r2SCAN gives Ni2Cd3Ge (Fd-3m) (elements: metals) a lowest antisite pair formation energy of 1.39 eV.